PbBi2S4 (lead bismuth sulfide) [R-3m], neutral bismuth vacancy, 28-site supercell, all Δμ = 0 relative to the elemental phases / HSE06 (remark: doubtful: it includes the strain energy of another functional's geometry) / defect formation energy 4.25 eV
ZrS2Br2 [C2/m], 2D slab, 2 monolayers / HSE06+D3 / cleavage energy 0.17 J/m²
Pb3CdSn3Te7 (lead cadmium tin telluride) [P1] / r2SCAN / unit-cell edge length a 4.536 Å / cell length b 7.827 Å / unit-cell parameter c 13.61 Å
pyrite-type tin dioxide, sodium dopant on a tin site, 1 in every 8 substituted / PET-MAD-S 1.6 (machine-learned potential) / substitution energy 6.82 eV
Cu3VSe2S2 [Cmm2] / AM05 / calculated band gap Eg 0.88 eV
MgMnIn4S8 [R3m], Cl substituting for S (next to 3 In and 1 Mg), 1 in 16 / PBEsol+DMFT (remark: not the ground state) / highest long-lived on-site d-electron moment in the paramagnetic (PM) phase 4.796 μ_B / largest instantaneous d-electron local moment 4.818 μ_B
CsNaPH [P3m1], (11-20) face, 10.2 Å thick / optB86b-vdW (remark: doubtful: it includes the strain energy of another functional's geometry) / γ_surf 0.41 J/m²
W-Pt-Ni compound WPt6Ni [P4/mmm], neutral hydrogen interstitial, 32-atom supercell / HSE06 / near-Fermi-level density of states (DOS, window half-width ≈ 0.4 eV) 0.423 states/eV per atom / degree of spin polarisation around EF -14.87 % / cell spin magnetic moment 4.908 μ_B / maximum local spin moment 1.024 μ_B
TaWCN [P-6m2], (11-20) face, 5.8 Å thick / PET-OMAD-S (machine-learned potential) / γ_surf 3.13 J/m²
cadmium indate (CdIn2O4) [I41/amd], tantalum dopant on a cadmium site, 1 in every 4 substituted / PBEsol (remark: doubtful: two programs disagree under PBEsol) / substitution energy -0.94 eV
TiRhAs (titanium rhodium arsenide) [P-62m], (10-10) face, 22.3 Å thick / PBEsol / work function 3.96 eV
MnCr2TeO8 [Cmmm], neutral Cr vacancy, 24-atom cell, from the pure elements / r2SCAN (remark: not the ground state; doubtful) / defect formation energy 7.76 eV